Ba1 C2 Mg1 O6 (#167), hole carriers / r2SCAN + SOC / Seebeck coefficient at 300 K (doping 1e+18 per cm³): 629 μV/K / Seebeck coefficient at 300 K (doping 1e+19 per cm³): 431 μV/K / Seebeck coefficient at 300 K (doping 1e+20 per cm³): 239 μV/K / Seebeck coefficient at 300 K (doping 1e+21 per cm³): 84 μV/K
Al1 P1 S4 (#112), conduction electrons / r2SCAN + SOC / Seebeck coefficient at 300 K (doping 1e+18 per cm³): -528 μV/K / Seebeck coefficient at 300 K (doping 1e+19 per cm³): -332 μV/K / Seebeck coefficient at 300 K (doping 1e+20 per cm³): -150 μV/K / Seebeck coefficient at 300 K (doping 1e+21 per cm³): -41 μV/K
B2 K3 O6 Y1 (#58), hole carriers / r2SCAN + SOC / Seebeck coefficient at 300 K (doping 1e+18 per cm³): 615 μV/K / Seebeck coefficient at 300 K (doping 1e+19 per cm³): 417 μV/K / Seebeck coefficient at 300 K (doping 1e+20 per cm³): 226 μV/K / Seebeck coefficient at 300 K (doping 1e+21 per cm³): 77 μV/K
Ca3Al2P4 (C2/c), holes / r2SCAN + SOC / Seebeck coefficient at 300 K (doping 1e+18 per cm³): 406 μV/K / Seebeck coefficient at 300 K (doping 1e+19 per cm³): 216 μV/K / Seebeck coefficient at 300 K (doping 1e+20 per cm³): 74 μV/K / Seebeck coefficient at 300 K (doping 1e+21 per cm³): 21 μV/K